First-principles data

When a free-standing ZrO2 slab (parent phase: antipolar orthorhombic Pbca, orientation: (100), cation layers: 6) (planes indexed using lattice constants 10.1, 5.3, 5.1 Å, after adsorption of 1 HF on each face of the 27 Å² cell) is calculated with r2SCAN+rVV10 (remark: not checked against measurements; the bare film is only metastable; sensitive to the arrangement of H), the change in ionization potential relative to the bare film (from the bulk VBM, averaged over both surfaces) is 0.55 eV.
We ran DFT-PBEsol on Al diffusion within the Σ5 symmetric tilt grain boundary with (210) boundary plane and [001] tilt axis in fcc Rh (remark: the same calculation in r2SCAN missed its lab check) and found that its Q ∥ [001] (incl. any defect formation) is 1.91 eV, its Q ∥ [1-20] (incl. any defect formation) is 2.47 eV, its activation energy in the easiest direction minus the bulk value is -1.90 eV and its segregation-corrected activation energy difference, Q_gb + E_seg − Q_bulk (easiest direction) is -2.25 eV.
We ran DFT-HSE06 on Hf on Al's site in wurtzite AlN (P63mc) (net spin 0 μB at charge +1 and 1 μB at charge 0) (remark: the carrier changes its orbital on the way; from an extrapolated curve; such barriers missed their lab check, and real ones can be far lower) and found that its height of the crossing point above the initial-state minimum in the configuration coordinate diagram, electron capture at q = +1 is 0.01 eV.
We ran PBE0-D3(BJ)/SMD//B3LYP-D4 on the aqueous In–N oxidation reaction between Br2 and the InCl2(H2O)–NH2 molecular cluster model of InN (stepwise oxidative pathway, 1 M etchant, 3 added explicit waters) (remark: this method missed its lab check; no saddle was found, so a constrained structure stands in for it; includes the metal's uptake of water; the metal may hold too few waters) and found that its ΔG‡(TS1) vs. separated reactants (N–Br formation, 25 °C) is 71.3 kJ mol⁻¹ and its G_rel of the second TS (Br–Br bond rupture, 25 °C, zero at the isolated reactants) is 21.6 kJ mol⁻¹.
We ran rev-vdW-DF2 on r2SCAN+rVV10 geometries on the reaction Si-Si + H2S → Si-SH + H-Si of one molecule with one Si-Si bond in a-Si:H (10% H, H12Si108 cell) (at one 2.45 Å bond picked for a low product, with the attacked Si bonded to 1 H and 3 Si, and the leaving Si to 4 Si at angles of 109°, 119° and 122° to the bond) (remark: the same calculation in r2SCAN+rVV10 missed its lab check on reaction energies; a learned potential made the glass; some cells of the glass have a lower form; includes a settling of the glass itself) and found that its Δ_rE relative to the infinitely separated molecule and glass, negative if exoergic is -1.75 eV.
When the reaction SiF3N(CH3)2* → SiF2N(CH3)2* + F* on Si-terminated HfSi(210) (axes b < c < a) is calculated with harmonic transition-state theory on rev-vdW-DF2 (remark: this method missed its lab check on barriers; the barrier may be too low, as DFT didn't follow the whole path; DFT didn't follow the whole path), the decadic logarithm of the forward rate coefficient in s⁻¹ at 200 °C is 9.8, the decadic logarithm of the forward rate coefficient in s⁻¹ at 300 °C is 10.2, the decadic logarithm of the forward rate coefficient in s⁻¹ at 400 °C is 10.4, the log10 k_b (s⁻¹ per site, unit coverages) at 300 °C is 1.9 and the common logarithm of the reaction probability per molecule striking the surface from the gas at 300 °C is -0.4.
When a substitutional Ir impurity at the Zn site in rhombohedral GaInO4Zn (R3m) (ordered cell, defect charge +3) is calculated with DFT-r2SCAN, the Ir displacement from the ideal lattice site is 0.17 angstrom.
When the reaction Al(N(CH3)2)2Cl* → Al(N(CH3)2)Cl* + N(CH3)2* on Al-terminated D023-ZrAl3(110) is calculated with harmonic transition-state theory on rev-vdW-DF2 (remark: this method missed its lab check on barriers), the decadic logarithm of the forward rate coefficient in s⁻¹ at 200 °C is 6.3, the decadic logarithm of the forward rate coefficient in s⁻¹ at 300 °C is 7.5, the decadic logarithm of the forward rate coefficient in s⁻¹ at 400 °C is 8.4, the log10 k_b (s⁻¹ per site, unit coverages) at 300 °C is 3.9 and the common logarithm of the reaction probability per molecule striking the surface from the gas at 300 °C is 0.0.
We ran DD-r2SCAN + one-dimensional multiphonon theory with HSE06 coupling on O on N's site in Si2N2O (Cmc21) (net spin 0 μB at charge -1 and 1 μB at charge -2, in a metastable form at charge -2) (remark: one charge is never the lowest (negative U); the carrier changes its orbital on the way; other routes probably dominate; such values missed their lab check badly, and real capture can be far faster) and found that its electron capture cross-section σ_n at room temperature via direct multiphonon emission, defect charge q = -1 before capture is 3.5e-23 cm².
When solid MnSn(C12H26N2)(C5H5)(CO)2 (C12H26N2 has SMILES CC([N-]C(C)(C)C)C(C)[N-]C(C)(C)C) (P21/c molecular crystal, primitive cell of 4 formula units, disorder represented by an ordered model) is calculated with rev-vdW-DF2, the D_calc is 1.611 g/cc and the length of the crystallographic unique axis is 17.808 angstrom.
We ran PBEsol + non-self-consistent spin-orbit coupling on rescaled r2SCAN geometries on an isolated 1.78 nm thick (10-10) slab of trigonal NTa2 (P-3m1) (20 atomic layers, symmetric Ta termination, as-cut d_12 = 0.89 Å to the subsurface Ta layer, T = 300 K, I ∥ [0001]) (remark: not checked against measurements; functionals differ widely on its moments) and found that its ballistic conductance per unit width for a Fermi level shift of -0.2 eV is 14.1 G₀/nm, its ballistic conductance per unit width for a Fermi level shift of -0.1 eV is 14.7 G₀/nm, its ballistic conductance per unit width for a Fermi level shift of +0.1 eV is 14.6 G₀/nm and its ballistic conductance per unit width for a Fermi level shift of +0.2 eV is 14.3 G₀/nm.
We ran HSE06-D3(BJ)//r2SCAN+rVV10 on the ligand transfer F* + TiCl4 → Cl* + TiFCl3, which hands Cl to a top Hf atom (originally bonded to 5 F and 3 O; already with 2 Cl in place of as many F; already 2.8 Å from its original site) on fluorinated monoclinic HfO2(-111), with 18.3 F per nm² (1.31 nm² cell) (remark: not checked against measurements; the starting surface has a lower form; the surface is metastable, as it has a lower form) and found that its relative energy of the most stable bound configuration found, referenced to the separated reactants is -1.64 eV and its ΔE (most strongly bound state found → separated products) is 1.82 eV.
When a near-interfacial V_Si center in a Si4O5N2-on-Si(001) stack (3.4 Å into Si from interface 1, 4-fold Si-coordinated site) is calculated with HISS (remark: one site in one model; one charge is only metastable; the defect moves or rebonds away from this site; a nearby site is lower; a lower state of another sort isn't counted; not converged with the cell's size; the same calculation in HSE06 missed its lab check), the thermodynamic charge-state transition energy (-2/-3) from the top of the silicon valence band is 1.76 eV.
We ran r2SCAN+rVV10 on a surface Ta atom (bonded to H and 3 N, and to Si of the adsorbate; level with the adsorbate-free surface's top heavy atom) beside reacted SiMe3(NMe2) (split into C4H12NSi (on Ta), CH2 (on Ta) and H (on Ta)) on bare θ-TaN(0001), ending in Ta (θ = 1.12 nm⁻²) (remark: the surface is metastable, as it has a lower form; other products may be lower) and found that its d_Ta-H is 1.99 angstrom, its minimum bond distance r_min(Ta–N) is 2.22 angstrom, its largest bonded Ta–N distance is 2.23 angstrom and its bond length between surface Ta and adsorbate Si is 2.69 angstrom.
When a Si atom (bonded to 3 N at 1.76 to 1.86 Å and 1 Si at 2.48 Å; 1.8 Å from the defect's centre; 4.7 Å into the amorphous Si3N4 from the interface at the metal face (0001) of Al0.25Ga0.75N) at an N vacancy (charge -1; 5.3 Å into the amorphous Si3N4 from the interface at the N face (000-1) of Al0.25Ga0.75N) in a stack of Si3N4/Al0.25Ga0.75N (polar faces) is calculated with PBEsol ΔSCF on HSE06 geometries (remark: atoms' shifts narrowly missed their lab check; one small model of the interface; the frozen core made Si's shifts 12% too large in test molecules), the Si 2p binding energy shift relative to the average inside the defect-free amorphous Si3N4 is -1.71 eV, the initial-state (IS) core-level shift ΔE_IS of Si 2p, with the mean binding energy inside the defect-free amorphous Si3N4 taken as zero is -1.30 eV and the final-state contribution to the Si 2p core-level shift relative to the mean line inside defect-free amorphous Si3N4 is -0.41 eV.
We ran r2SCAN with HSE06 band edges on Ba on Ta's site in Ta3N5 (Cmcm) (on the 4c site with 6 N neighbours at a mean 2.08 Å) and found that its most positive stable charge is 1 e and its q_min (lowest stable charge state) is -3 e.
When the aqueous cleavage of the Si-N bond of Si(OSi(OH)3)(OH)2-NHSiH3 (a cluster model of nitride with silica on it) by two HF (associative mechanism, 3 additional explicit waters, preformed etchant complex at 1 mol/L) is calculated with ωB97M-V/SMD//B3LYP-D4 (remark: this method missed its lab check; the change with temperature is unreliable; ωB97M-V's Si-N barriers are far below those from measured etch rates), the Δ‡G at 80 °C (greatest increase from the reactants or any preceding local minimum) is 41.7 kJ mol⁻¹ and the log10 k (Eyring, per bond, k in s⁻¹, 80 °C, 1 M preassociated etchant) is 6.7.
When a freestanding Hf0.5Zr0.5O2 membrane with (112) faces and 8 cation layers, derived from the tetragonal P42/nmc polymorph (Miller indices referred to a 3.6 × 3.6 × 5.2 Å cell, alternating Hf and Zr planes, under -1.5% biaxial strain, clean surfaces) is calculated with r2SCAN+rVV10 (remark: the same calculation in HSE06 missed its lab check; the k-mesh can miss a band edge), the bulk-referenced ionization potential (average of the two surfaces) is 7.31 eV.
When a substitutional Se atom adjacent to a substitutional Ga atom in Si-I (charge 0, spin 1/2, about C3v symmetry, nucleus: Se with 3 Si at 2.49 Å and 1 Ga at 2.63 Å, part of the defect, 2.49 Å from the atom with the most spin) is calculated with DD-PBE0 on HSE06 geometries (remark: probably depends on the cell's size; the isotropic part lacks core polarization), the selenium-77 isotropic hfcc is 1190 MHz and the axial part b of the ⁷⁷Se hyperfine interaction (A∥ = a_iso + 2b) is 11.8 MHz.
When a substitutional S impurity at the C site adjacent to a substitutional B impurity at the C site in 4H-CSi (4H polytype, charge +1, on the C site with 4 Si at 1.89 Å and the C site with 4 Si at 1.88 to 1.90 Å, atom: S with 4 Si at 2.17 to 2.20 Å, part of the defect) is calculated with r2SCAN ΔSCF (remark: such values missed their lab check, which had only other elements), the S 2p XPS chemical shift vs. S on the C site (q = +2) is -0.53 eV, the initial-state component of the S 2p XPS chemical shift, referenced to sulfur substituting for carbon in the +2 charge state is -0.51 eV and the core-hole screening contribution to the S 2p binding-energy shift with respect to substitutional S_C with charge +2 is -0.02 eV.
When a Zr atom (in C8H26N4Zr; bonded to 4 N, and to 2 O of the surface) of reacted Zr(NMe2)4 (turned into C8H26N4Zr (with H2 from the slab, on O)) on (001)-oriented anatase TiO2 after surface hydroxylation (4.7 × 10¹⁴ terminal OH groups/cm²) (θ = 0.78 nm⁻²) is calculated with HSE06 ΔSCF on r2SCAN+rVV10 geometries (remark: its lab check passed, but had no case like this; the real surface's full reconstruction is left out; its calibration, in a metal, may not carry over; other products may be lower; less sure for a transition metal in a compound), the BE(Zr 3d5/2) relative to E_vac of the surface prior to adsorption (single-line experimental calibration) is 186.63 eV.
When an O atom (bonded to 1 In and 2 Zn; to 2 In and 1 Zn without the defect; 3.78 Å from the defect) at interstitial H (charge +1; as a hydroxyl; nearest metals Zn at 2.4 Å, Zn at 2.4 Å, Zn at 2.5 Å, In at 2.7 Å and Zn at 2.8 Å) in amorphous In-Ga-Zn oxide (In:Ga:Zn = 1:1:2) is calculated with DFT-r2SCAN (remark: such values missed their lab check; a learned potential made the glass; includes a lasting rearrangement of the glass), the ¹⁷O quadrupole coupling constant (C_Q) is 4.33 MHz and the asymmetry parameter η of the electric field gradient tensor is 0.81.
We ran DD-r2SCAN on a substitutional P impurity at the Si site adjacent to a substitutional P impurity at the Si site in β-N4Si3 (net spin moment: 0 μB for charge +2, 1 μB for charge +1) (remark: one charge is never the lowest (negative U); the pair isn't bound at some charges) and found that its offset ΔQ of the potential energy curve minima for charge states +2 and +1 is 2.45 amu^½ Å and its ΔR_max between charge states +2 and +1 is 0.34 angstrom.
We ran r2SCAN on HSE06 geometries on a substitutional Y impurity at the Al site adjacent to a substitutional Y impurity at the Al site in α-Al2O3 (R-3c) (charge +2, spin 1, about C1 symmetry, nucleus: O with 3 Al at 1.89 to 2.01 Å and 1 Y at 2.52 Å, 7.33 Å from the atom with the most spin) and found that its C_Q(¹⁷O) is -8.28 MHz and its Voronoi atomic spin population ρ is 0.525 electrons.